Computed values

Formula; Space group; Method; Average electron effective mass [mₑ]
trigonal ordered Mg0.5Zn0.5Se; P3m1, #156; PBE+D4; 0.13